Computed values

Task: estimate the r2SCAN-D4/SMD//B3LYP-D4 result for the H₃PO₄-aided Si-O hydrolysis step in aqueous etching of Al silicate (cluster model SiF₃-OAl(OH)₂(H₂O)) (3 added explicit waters, c(etchant) = 1 mol/L, associative path instead of the lowest path located) (remark: this method missed its lab check; the metal has fewer neighbors than in many solids, so may react far more easily than its film; the metal may hold too few waters; forms with a further bridge, which can be much lower, were left out).
Answer: Gibbs energy barrier at 25 °C (largest rise from the reactants or any minimum reached first) 54.6 kJ/mol

Task: estimate the r2SCAN+rVV10 result for single Re atom on freestanding 1T-TiS₂ monolayer with two S vacancies at nearest sites on opposite faces (in its most strongly bound position) (remark: a lower state that displaces an atom of the sheet isn't counted).
Answer: distance from the sheet's mid-plane 0.70 Å, Bader charge of Re 0.30 e, Hirshfeld moment of Re 0.02 μB, net spin moment 3 μB, shortest Re-Ti distance 2.38 Å and shortest Re-S distance 2.41 Å

Task: estimate the rev-vdW-DF2//r2SCAN+rVV10 result for the reaction Cr(acac)* + F* + Hacac(g) → Cr(acac)2* + HF(g) at a top Cr atom (originally bonded to 5 F) on fivefold site of CrF₃(011̄2) (1.27 nm² supercell) (remark: not checked against measurements; a state may be metastable; crowded by its periodic images; its electronic state is in doubt).
Answer: reaction energy of the ligand's uptake -0.29 eV

Task: estimate the TASK result for a Se vacancy with added O near the interface of amorphous Al₂O₃ on monolayer WSe₂ (within 1L WSe₂, 1.6 Å away from interface no. 1) (remark: one site in one model; shallow levels aren't counted).
Answer: stable charge across the gap of monolayer WSe2 0.00 e

Task: estimate the PBEsol on r2SCAN+rVV10 geometries result for a Pca2_1 ZrO₂ (001) slab in vacuum (6 cation layers) (polar axis c, with 1 × (O added as a peroxide) on each face per 27 Å² cell, faces named by its polarization as cut) (remark: not checked against measurements; the film left that phase as it relaxed, and what it became depends on the search).
Answer: vacuum level at the polarization's positive face minus that at its negative face 0.00 eV

Q: What does DFT-r2SCAN give for an In atom (bonded to 6 O; 2.97 Å from the defect) at interstitial H (charge -1; as a hydroxyl; nearest metals Zn at 2.4 Å, Ga at 2.4 Å, Ga at 2.5 Å, Ga at 2.7 Å and In at 2.9 Å) in amorphous multicomponent oxide with In, Ga and Zn cations in a mole ratio of 3:2:1 (remark: such values missed their lab check, which had only other elements; a learned potential made the glass; metals trap two of the electrons, and in HSE06 such forms are almost never as stable as charge +1; includes a lasting rearrangement of the glass)?
A: The quadrupole coupling C_Q of ¹¹⁵In is 139 MHz and the field-gradient asymmetry η is 0.41.

Q: What does r2SCAN on HSE06 geometries give for Tc on Al's site in alpha-Al2O3 [R-3c] (charge 0, spin 1, about C1 symmetry, nucleus: Tc with 6 O at 2.00 to 2.06 Å, part of the defect and with the most spin) (remark: transition-metal guests' couplings missed their lab check; the orbital term is left out, and may be large)?
A: The isotropic ⁹⁹Tc hyperfine coupling a is -364 MHz and the axial ⁹⁹Tc hyperfine coupling b (A∥ = a + 2b) is 67.9 MHz.

Task: estimate the LAK with a full core hole on r2SCAN geometries result for an O atom (of a hydroxyl; neighbours Ga at 1.85 Å (which has 4 O), In at 2.21 Å (6 O); H at 1.000 Å; 1.0 Å from the defect) at interstitial H (charge +1; as a hydroxyl; nearest metals Ga at 2.4 Å, In at 2.6 Å, In at 2.9 Å, Zn at 3.0 Å and Ga at 3.1 Å) in amorphous multicomponent oxide with In, Ga and Zn cations in a mole ratio of 2:3:1 (remark: such values missed their lab check; a learned potential made the glass; includes a lasting rearrangement of the glass).
Answer: shift of the onset of the O K-edge absorption (relative to the same atom without the defect) 2.43 eV and shift of the centroid of the O K-edge absorption (relative to the same atom without the defect) 1.65 eV

Task: estimate the rev-vdW-DF2 result for solid Nd(ptac)3(bipy) (2 formula units per primitive cell of the P1̄ molecular crystal) (remark: this method missed its lab check on differences between like compounds; this functional's sublimation energies depend on the pseudopotentials).
Answer: static sublimation energy (no vibrations) 212.8 kJ/mol, sublimation enthalpy at 298 K (estimated as the static energy minus 2RT) 207.8 kJ/mol, energy to separate the crystal into unrelaxed molecules 229.9 kJ/mol and energy change of a free molecule on relaxing from its shape in the crystal -17.1 kJ/mol

Task: estimate the HSE06-D3//r2SCAN+rVV10 result for C2H4 adsorbed on bare GaAs(110) (coverage 0.74 per nm², intact) (remark: the same calculation in r2SCAN+rVV10 missed its lab check).
Answer: adsorption energy (negative if bound) -0.61 eV

Q: What does DFT-PBEsol give for layered hexagonal AlN with Si donors on 6.25% of the cation sublattice and compensating metal-site vacancies on 2.08% of it, flat layers imposed (epitaxially strained to the (0001) plane of the wurtzite phase at 0% biaxial strain, single Al₄₄Si₃N₄₈ SQS) (remark: not checked against measurements)?
A: The lattice constant a is 3.104 Å and the lattice constant c is 4.419 Å.

Q: What does HSE06 ΔSCF on r2SCAN geometries give for an O atom (neighbours Ga at 1.83 Å (which has 4 O), In at 2.10 Å (6 O), In at 2.40 Å (5 O); 2.37 Å from the defect) at interstitial H (charge -1; as H on metal; nearest metals In at 1.9 Å, In at 2.0 Å, In at 2.3 Å, Ga at 3.2 Å and In at 3.3 Å) in amorphous In-Ga mixed oxide with a molar In-to-Ga ratio of 2:1 (remark: not checked against measurements; a learned potential made the glass; usually not the lowest form at this charge; without the cell's charged background, about 0.2 eV higher per unit of positive charge)?
A: The core-level O 1s binding-energy shift (relative to its element's mean in the defect-free film) is -0.76 eV.

Task: estimate the DFT-r2SCAN result for C on O's site next to W on Hf's site in HfZrO4 [Pc] (polar orthorhombic phase, Hf and Zr in alternate (001) planes, charge 0, on the O site with 2 Hf at 2.04 to 2.13 Å and 1 Zr at 2.17 Å) (remark: such values missed their lab check).
Answer: initial-state O 1s binding-energy shift from the perfect crystal (one atom 3.1 Å from the defect's centre) 0.05 eV, initial-state O 1s binding-energy shift from the perfect crystal (one atom 3.2 Å from the defect's centre) -0.04 eV, initial-state O 1s binding-energy shift from the perfect crystal (one atom 3.3 Å from the defect's centre) -0.21 eV, initial-state O 1s binding-energy shift from the perfect crystal (one atom 3.4 Å from the defect's centre) 0.05 eV, initial-state O 1s binding-energy shift from the perfect crystal (one atom 3.5 Å from the defect's centre) 0.05 eV and initial-state O 1s binding-energy shift from the perfect crystal (one atom 3.6 Å from the defect's centre) 0.04 eV

Task: estimate the DFT-PBEsol result for interstitial B at the coincidence interface of tetragonal MoSi2(110) with N-terminated wurtzite AlN(000-1) (one solute atom per 0.71 nm², with AlN strained -2.8% and -3.1% to fit a 4:9 surface-cell match at 0.1° rotation) (remark: the same calculation in r2SCAN missed its lab check; an idealized interface, with no sites tried inside the AlN; the fracture surfaces are metastable; the conductor would break within itself first; includes a transfer of charge that parted faces wouldn't have).
Answer: Rice-Wang change in the work of separation per solute atom (negative if embrittling) (solute on the AlN fracture surface) -4.85 eV

Task: estimate the r2SCAN+rVV10 result for the reaction O-H* + GaMe3 → O-GaMe2* + CH4 (first ligand exchange) on hydroxylated anatase TiO2(001), with 4.7 terminal OH per nm² (1.28 nm² cell) (remark: not checked against measurements).
Answer: adsorption energy before reaction (negative if bound) -0.94 eV, reaction energy (from the separated reactants to the separated products) -1.57 eV, reaction energy (from the separated reactants to the separated products, at the best site found) -2.17 eV, reaction energy (from the separated reactants to the adsorbed products, before desorption) -1.80 eV and desorption energy of the gaseous product 0.23 eV

Task: estimate the DFT-r2SCAN result for an In atom (bonded to 6 O; 2.63 Å from the defect) at interstitial H (charge +1; as a hydroxyl; nearest metals Ga at 2.3 Å, In at 2.6 Å, In at 2.8 Å, Ga at 3.1 Å and In at 3.2 Å) in amorphous multicomponent oxide with In, Ga and Zn cations in a mole ratio of 2:1:1 (remark: such values missed their lab check, which had only other elements; a learned potential made the glass; includes a lasting rearrangement of the glass).
Answer: quadrupole coupling C_Q of ¹¹⁵In 121 MHz and field-gradient asymmetry η 0.69

Task: estimate the optB88-vdW//rev-vdW-DF2 result for the reaction RuCp2* → Ru(cyclo[CCHCHCHCH])(Cp)* + H* on Al-terminated RuAl(100) precovered with 16.1 H per nm² (supercell area of 1.61 nm²) (remark: the same calculation in rev-vdW-DF2 missed its lab check on clean surfaces' barriers; the barrier may be too high, as the path starts above the reactants' lowest state; the barrier may be too low, as DFT didn't follow the whole path; it binds differently on the clean surface).
Answer: energy of the transition state less that on the clean surface, both relative to the gas -1.31 eV

Task: estimate the DD-r2SCAN result for interstitial hydrogen paired with an oxygen vacancy (Hᵢ–V_{O}) in low quartz (silicon(IV) oxide) (spin state with total moment 0 μB for defect charge +1 and 1 μB for defect charge 0) (remark: one charge is never the lowest (negative U); such values missed their lab check).
Answer: relaxation energy (charge +1, from the geometry of charge 0) 3.14 eV

Q: What does HSE06 ΔSCF on r2SCAN+rVV10 geometries give for an O atom (bonded to H and C) of intact adsorbed acetic acid on bare 4H-SiC(112̄0) (adsorbed at a surface density of 0.93 × 10¹⁴ per cm²) (remark: not checked against measurements; at best metastable, as a reacted form is lower)?
A: The core-level O 1s binding-energy shift (relative to O bonded to H and C in gaseous AcOH) is -2.26 eV.

Task: estimate the DFT-r2SCAN result for nitrogen incorporated on the oxygen sublattice paired with magnesium incorporated on the scandium sublattice (N_{O}–Mg_{Sc}) in bixbyite scandium sesquioxide (net charge 0, at the Sc lattice position having 6 O atoms 2.08 to 2.16 Å away).
Answer: Bader charge of O (mean over 2 atoms 2.2 Å from the defect's centre) -1.42 e, Bader charge of O (one atom 2.3 Å from the defect's centre) -1.43 e, Bader charge of Sc (one atom 2.3 Å from the defect's centre) 1.98 e, Bader charge of Sc (one atom 2.4 Å from the defect's centre) 2.05 e, Bader charge of Sc (one atom 2.5 Å from the defect's centre) 2.05 e and Bader charge of O (one atom 3.0 Å from the defect's centre, the lower in value of 2 sorts there) -1.41 e

Task: estimate the r2SCAN on r2SCAN+rVV10 geometries result for intact adsorbed Ru(EtCp)2 on bare AlN(10-10) (coverage 0.59 per nm²) (remark: partly dissociated, with a bond stretched by over 18%).
Answer: shift of the vacuum level by the adsorbate (relative to the adsorbate-free surface) -0.61 eV

Task: estimate the DFT-r2SCAN result for a Ga atom (bonded to 4 O; 3.41 Å from the defect) at an O vacancy with one H 2.2 Å away (charge -1; as H on metal; the missing O was bonded to 2 Ga and 1 Zn; the metals nearest to the vacant site are Ga at 1.6 Å, Ga at 1.7 Å, Zn at 2.4 Å, Ga at 3.0 Å and Ga at 3.1 Å) in amorphous Ga-Zn mixed oxide with a molar Ga-to-Zn ratio of 5:1 (remark: such values missed their lab check; a learned potential made the glass; metals trap two of the electrons).
Answer: quadrupole coupling C_Q of ⁷¹Ga 10.9 MHz and field-gradient asymmetry η 0.70

Task: estimate the rev-vdW-DF2 on r2SCAN+rVV10 geometries result for one N2 molecule in a-Hf₂Si₂O₅N₂ (at one cell's bottleneck, in a ring of 3 Hf, 1 Si, 3 N and 1 O atoms, centred 2.15 Å from the nearest atom of the undisturbed glass, closest contact N to N 2.34 Å) (remark: not checked against measurements; a learned potential made the glass; for the intact gas, which may also react with the glass; the gas is partly an ion, which semilocal DFT favours).
Answer: barrier to permeation (highest point of the easiest path through the glass, relative to the free gas) 2.61 eV and barrier to diffusion (highest point of the easiest path through the glass, relative to the lowest site) 2.44 eV

Q: What does r2SCAN+rVV10 give for ZrO₂:(Ga,V) in the polar Pca2₁ phase, on 9.38% and 9.38% of cation sites respectively (zero stress, single Zr₂₆Ga₃V₃O₆₄ SQS, single domain, axis 1 ∥ long axis, axis 3 ∥ P (fluorite reference)) (remark: not checked against measurements; the polar phase is strongly distorted)?
A: The elastic constant C11 is 237 GPa, the elastic constant C22 is 353 GPa, the elastic constant C33 is 360 GPa, the elastic constant C23 is 139 GPa, the elastic constant C13 is 82 GPa and the elastic constant C12 is 106 GPa.

Q: What does DD-RSH-CAM give for interstitial palladium (Pdᵢ) in MgZnSe₂ [P4̄m2, tetragonal] (chemically ordered alloy) (remark: a lower state may be missing; a further charge may be stable; this method missed its lab check)?
A: The highest stable charge is 2 e and the lowest stable charge is 0.00 e.

Q: What does transition-state theory on RPBE with PBEsol's prefactor give for a lone Sb adatom on stepped Pt(111) at the B step (triangular microfacet) (remark: the same calculation in r2SCAN+rVV10 missed its lab check on barriers; the program warned about an electronic state; the prefactor is assumed, and may be tenfold off)?
A: The rate per path of descending the step by exchange (25 °C) is 130 s⁻¹, the rate per path of descending the step by exchange (100 °C) is 15000 s⁻¹, the rate per path of descending the step by exchange (250 °C) is 3.5e+06 s⁻¹ and the rate per path of descending the step by exchange (400 °C) is 7e+07 s⁻¹.

Q: What does LAK with a full core hole on r2SCAN geometries give for an O atom (neighbours Zn at 1.94 Å (which has 4 O), Ga at 1.95 Å (5 O), In at 2.15 Å (6 O), In at 2.24 Å (6 O)) in amorphous InGaZnO₄ generated with a cooling rate of 270 K/ps (no defects, quench #3, broadening = 1 eV, energy calibrated to expt. ZnO peak) (remark: such values missed their lab check; a learned potential made the glass)?
A: The onset of the O K-edge absorption (where the cross-section reaches 0.25 Mb) is 532.09 eV, the centroid of the O K-edge absorption (over 528 to 548 eV) is 538.44 eV, the peak energy of the O K-edge absorption (1st of 3 peaks) is 534.9 eV, the peak energy of the O K-edge absorption (2nd of 3 peaks) is 536.4 eV and the peak energy of the O K-edge absorption (3rd of 3 peaks) is 539.7 eV.

Q: What does DFT-PBEsol give for Gd-doped polar orthorhombic HfO₂ (Pca2₁) with Gd on 6.25% of cation sites and charge-compensating vacancies on 1.56% of O sites (Hf₃₀Gd₂O₆₃ SQS (one configuration), (111) film strained biaxially by +1%, collective polarization reversal, o-t-o path) (remark: the same calculation in r2SCAN+rVV10 missed its lab check; real films switch at far lower fields)?
A: The intrinsic coercive field from the path's steepest slope (forward) is 12.6 MV/cm and the intrinsic coercive field from the path's steepest slope (backward) is 11.5 MV/cm.

Q: What does DFT-r2SCAN give for In_Ge at a Lomer edge dislocation in germanium [Fd3̄m, cubic] (Burgers vector 1/2⟨110⟩, line along ⟨110⟩, glide plane (001), core structure: 5/7 ring, one defect per 16.1 Å of line) (remark: the crystal between the cell's cores is strongly sheared)?
A: The distance from In to its nearest atom (at the core, charge -1) is 2.65 Å, the Löwdin charge of In (at the core, charge -1) is 0.09 e, the distance of its best site from the core's centre (charge -1) is 2.8 Å and the excess Voronoi volume of its best site in the clean core (charge -1) is 22.3 %.

Q: What does DD-RSH-CAM give for rhodium incorporated on the magnesium sublattice (Rh_{Mg}) in magnesium aluminium oxide spinel (remark: a further charge may be stable)?
A: The highest stable charge is 3 e and the lowest stable charge is -3 e.

Task: estimate the DFT-r2SCAN result for As_O at a c-type screw threading dislocation in zinc monoxide [P6₃mc, hexagonal] (Burgers vector b = [0001], ξ ∥ [0001], most stable core structure found, defect spacing of 10.4 Å along the dislocation line).
Answer: distance from As to its nearest atom (in the bulk, charge +1) 2.39 Å, Löwdin charge of As (in the bulk, charge +1) -0.88 e and Hirshfeld moment of As (in the bulk, charge +1) 0.87 μB

Q: What does HSE06 ΔSCF on r2SCAN+rVV10 geometries give for an O atom (bonded to Mo, and to Ta of the surface) of intact adsorbed MoO2Cl2 on am-Ta₂O₅ with a surface OH concentration of 4.7 per nm² (adsorbed at a surface density of 0.79 × 10¹⁴ per cm²) (remark: its lab check passed, but had no case like this; one small patch, and a learned potential made the glass; the surface is metastable, as it has a lower form)?
A: The core-level O 1s binding energy (from the vacuum level of the adsorbate-free surface, calibrated to one measured line) is 535.72 eV and the core-level O 1s binding-energy shift (relative to the substrate's own line) is 0.40 eV.